DFT results

[WC] Ti3FeRh2 [P4/mmm] (remark: doubtful): electronic density of states near the Fermi level (within about 0.2 eV) = 0.902 states/eV per atom
[r2SCAN-L] In2N [R-3m]: electronic density of states near the Fermi level (within about 0.2 eV) = 0.268 states/eV per atom
[HSE06 hybrid DFT] Pd2AgB [R3m]: electronic density of states near the Fermi level (within about 0.2 eV) = 0.210 states/eV per atom, ⟨vF⟩ = 8.501 10⁵ m/s
[rSCAN] TaTiWSi6 [Fmm2]: electronic density of states near the Fermi level (within about 0.2 eV) = 0.244 states/eV per atom
[DFT-LDA] Ni2CuAl [I4/mmm]: electronic density of states near the Fermi level (within about 0.2 eV) = 0.314 states/eV per atom, ⟨vF⟩ = 6.941 10⁵ m/s
[HISS+SOC] TiPtRhZn [I-4m2]: electronic density of states near the Fermi level (within about 0.2 eV) = 0.261 states/eV per atom, ⟨vF⟩ = 7.612 10⁵ m/s
[BEEF-vdW] InB3N3As [R3m]: electronic density of states near the Fermi level (within about 0.2 eV) = 0.095 states/eV per atom
[r2SCAN meta-GGA] Fe5Ir [Cmmm]: electronic density of states near the Fermi level (within about 0.2 eV) = 0.524 states/eV per atom, degree of spin polarisation around EF = -42.40 %, largest local spin magnetic moment μ_spin = 2.915 μ_B
[DFT (PBEsol)] Rh4AgLi [Pmmm]: electronic density of states near the Fermi level (within about 0.2 eV) = 1.180 states/eV per atom
[r2SCAN meta-GGA] BaCaPtGa [R3m]: electronic density of states near the Fermi level (within about 0.2 eV) = 0.909 states/eV per atom, direction-averaged ωp = 3.497 eV, unscreened plasma energy in the basal plane = 3.803 eV, ħω_p,c = 2.786 eV, ρ × λ (directional average) = 17.78 10⁻¹⁶ Ω m², (ρλ)_ab = 15.02 10⁻¹⁶ Ω m²
[HSE06 hybrid DFT] La3Zn2 [I4/mmm]: electronic density of states near the Fermi level (within about 0.2 eV) = 0.674 states/eV per atom
[DFT (PBEsol)] CaLaSi2 [Cmcm]: electronic density of states near the Fermi level (within about 0.2 eV) = 0.575 states/eV per atom, G_VRH = 42.64 GPa, isotropic Young's modulus in the Voigt–Reuss–Hill (VRH) scheme = 102.9 GPa, Poisson's ratio from the Hill-averaged bulk and shear moduli = 0.206, longitudinal sound velocity vl (polycrystalline) = 5.321 km s⁻¹, vt (polycrystal) = 3.236 km s⁻¹